First-principles data

| compound | symmetry | theory | remark | compression modulus [GPa] |
|---|---|---|---|---|
| W2Ru4IrPt | Amm2 | DFT-PBEsol | - | 350 |
| Ca2CuSb | I4/mmm | DFT-r2SCAN | - | 44 |
| Hf3S4Se2 | P31m | rVV10 | - | 38 |
| Zr3In | P63/mmc | DFT-PBEsol | - | 105 |
| HfTaIr6 | Fm-3m | PET-MAD-S 1.6 (machine-learned potential) | - | 260 |
| HfZrIr3W | R3m | DFT-r2SCAN | - | 257 |
| SnGeSSe3 | P21/m | MACE-MPA-0+D3(BJ) (machine-learned potential) | - | 32 |
| RuCu8 | I4/mmm | MACE-MPA-0 (machine-learned potential) | - | 145 |
| BaCuBi | I41md | DFT-PBEsol | - | 45 |
| CoNi2InSb | P-6m2 | DFT-PBEsol | - | 148 |
| Sc5MnCu4 | P4/mmm | DFT-r2SCAN | doubtful | 85 |
| Ag2SnTe3 | Cmc21 | PET-OMat-S (machine-learned potential) | - | 36 |
| CoPdAs6 | C2/m | DFT-PBEsol | - | 115 |
| Ti4NiGe3 | I4/mcm | PET-OMat-S (machine-learned potential) | - | 139 |
| Ta4Pt4AlIn3 | P-43m | DFT-PBEsol | - | 180 |
| Nb8Se3S | I4mm | rVV10 | - | 78 |
| AuCu4 | I4/m | DFT-PBEsol | - | 170 |
| Fe2Co5Ge | Pbam | DFT-PBEsol | - | 218 |
| Ta10Nb3 | P-1 | PET-OMat-S (machine-learned potential) | - | 183 |
| HfTiNiSi2 | Pmc21 | DFT-PBEsol | - | 171 |
| RuNbO4 | P-421m | MACE-MPA-0 (machine-learned potential) | - | 232 |
| RhCu5 | C2/m | PET-OMat-S (machine-learned potential) | - | 156 |
| Hf3AuCu2Zn3 | P-62m | DFT-PBEsol | - | 142 |
| ScBiS2 | C2/c | DFT-PBEsol | - | 66 |